Simulation summary

hexagonal Ga3Au2Y (P6/mmm); MS2; density of states within about 0.2 eV of the Fermi level 0.294 states/eV per atom
YIrAl2 (Cmcm); LDA; density of states within about 0.2 eV of the Fermi level 0.633 states/eV per atom
tetragonal Cu8Co (I4/mmm), constrained to the CoNi8 lattice; HISS; density of states within about 0.2 eV of the Fermi level 0.218 states/eV per atom; spin polarisation near the Fermi level -3.04 %; largest spin moment on one atom 1.951 μB
tetragonal EuSi2 (I4/mmm); r²SCAN; density of states within about 0.2 eV of the Fermi level 1.385 states/eV per atom; mean Fermi velocity 2.019 10⁵ m/s; spin polarisation near the Fermi level 72.67 %; largest spin moment on one atom 6.683 μB
YGa3 (Pm-3m), on the lattice of YAl3; WC; density of states within about 0.2 eV of the Fermi level 0.409 states/eV per atom; mean Fermi velocity 7.596 10⁵ m/s
orthorhombic Al5Ru3 (Pmm2); LDA; density of states within about 0.2 eV of the Fermi level 0.828 states/eV per atom
TaAu5 (C2/m), +1.5% biaxial strain in the (001) plane; LDA (VWN); density of states within about 0.2 eV of the Fermi level 0.478 states/eV per atom
orthorhombic Ag3Pt3Mo2 (Amm2); HSE06; density of states within about 0.2 eV of the Fermi level 0.537 states/eV per atom
tetragonal Hg2NiRh (P4/mmm); HSE06; density of states within about 0.2 eV of the Fermi level 0.192 states/eV per atom; mean Fermi velocity 8.762 10⁵ m/s; shear modulus (Hill average) 52.92 GPa; Young's modulus (Hill average) 141.9 GPa; elastic constant C11 238.9 GPa; elastic constant C12 76.36 GPa
TaNi2In (Fm-3m); r²SCAN; density of states within about 0.2 eV of the Fermi level 0.547 states/eV per atom; mean Fermi velocity 3.981 10⁵ m/s; Drude plasma energy (mean over directions) 4.095 eV; resistivity times mean free path, ρλ (mean over directions) 12.98 10⁻¹⁶ Ω m²
tetragonal Pt6MoMg (P4/mmm); TPSS; density of states within about 0.2 eV of the Fermi level 0.678 states/eV per atom
tetragonal GaZn3Ba (I4mm); HSE06; density of states within about 0.2 eV of the Fermi level 0.449 states/eV per atom
LaO2 (P-1); r²SCAN; density of states within about 0.2 eV of the Fermi level 0.774 states/eV per atom
orthorhombic InCuHf (Immm); PBEsol; density of states within about 0.2 eV of the Fermi level 0.698 states/eV per atom; Drude plasma energy (mean over directions) 4.582 eV; resistivity times mean free path, ρλ (mean over directions) 10.82 10⁻¹⁶ Ω m²
hexagonal NbTiSiC (P63mc); LDA; density of states within about 0.2 eV of the Fermi level 0.415 states/eV per atom
Ni3Sn-type Rh3Mo; LDA; density of states within about 0.2 eV of the Fermi level 0.817 states/eV per atom
orthorhombic Zn2Ni3Y (Cmmm); LAK; density of states within about 0.2 eV of the Fermi level 0.649 states/eV per atom
hexagonal Sc4C2SSe (P-6m2); LDA; density of states within about 0.2 eV of the Fermi level 0.109 states/eV per atom
tetragonal InSrBa2C (P4/mmm), constrained to the Ba2SrInO lattice; r²SCAN; density of states within about 0.2 eV of the Fermi level 1.536 states/eV per atom; Drude plasma energy (mean over directions) 4.382 eV; Drude plasma energy (in the basal plane) 4.429 eV; Drude plasma energy (along c) 4.285 eV; resistivity times mean free path, ρλ (mean over directions) 10.82 10⁻¹⁶ Ω m²; resistivity times mean free path, ρλ (in the basal plane) 10.98 10⁻¹⁶ Ω m²
monoclinic SnAgAu2 (Pm); HLE17; density of states within about 0.2 eV of the Fermi level 0.319 states/eV per atom; mean Fermi velocity 9.430 10⁵ m/s
cubic CdRb2F6 (Fm-3m); MGGAC (remark: doubtful: a missing or small moment may come from starting with too little spin, or none); density of states within about 0.2 eV of the Fermi level 0.992 states/eV per atom
cubic SnCoMn2 (F-43m), biaxially strained by +2% in the (111) plane; SCAN; density of states within about 0.2 eV of the Fermi level 0.219 states/eV per atom; mean Fermi velocity 7.852 10⁵ m/s
tetragonal W4Ta (I4/m); HISS; density of states within about 0.2 eV of the Fermi level 0.272 states/eV per atom
monoclinic NiV (P21/m), -1.6% strain applied along the [010] axis; PBEsol; density of states within about 0.2 eV of the Fermi level 1.218 states/eV per atom; mean Fermi velocity 2.494 10⁵ m/s; energy relative to the unstrained cell 2.892 meV/atom; uniaxial stress, positive in tension -5.126 GPa
3R-NbSe2 (R3m), +1% biaxial strain in the (0001) plane, other dimensions held; HSE12s; density of states within about 0.2 eV of the Fermi level 0.803 states/eV per atom; mean Fermi velocity 2.647 10⁵ m/s
In2TeSe (P4mm); HSE06; density of states within about 0.2 eV of the Fermi level 0.352 states/eV per atom; mean Fermi velocity 9.678 10⁵ m/s; shear modulus (Hill average) 16.58 GPa; Young's modulus (Hill average) 43.40 GPa; elastic constant C11 91.43 GPa; elastic constant C12 36.95 GPa
CrB-type YGe, -2.4% strain applied along the [100] axis; r²SCAN; density of states within about 0.2 eV of the Fermi level 0.492 states/eV per atom; mean Fermi velocity 4.670 10⁵ m/s; uniaxial stress, positive in tension -2.970 GPa
tetragonal Sc2PSe (P4/mmm); WC; density of states within about 0.2 eV of the Fermi level 0.388 states/eV per atom; mean Fermi velocity 6.342 10⁵ m/s
V2Ir3Mg (P4/mmm), on the lattice of V2Ir3Al; HSE06; density of states within about 0.2 eV of the Fermi level 0.647 states/eV per atom
Hf2Ti2Al3 (P6/mmm); HSE06; density of states within about 0.2 eV of the Fermi level 0.336 states/eV per atom; shear modulus (Hill average) 97.35 GPa; Young's modulus (Hill average) 229.1 GPa; elastic constant C11 281.2 GPa; elastic constant C12 44.19 GPa; elastic constant C13 53.27 GPa
Mg3InN3 (P4/mmm); HISS; density of states within about 0.2 eV of the Fermi level 0.275 states/eV per atom; shear modulus (Hill average) 34.09 GPa; Young's modulus (Hill average) 92.47 GPa; elastic constant C11 144.7 GPa; elastic constant C12 109.2 GPa; elastic constant C13 42.73 GPa
MgCdPt2In2 (P-4m2); rMS-RPBEl; density of states within about 0.2 eV of the Fermi level 0.410 states/eV per atom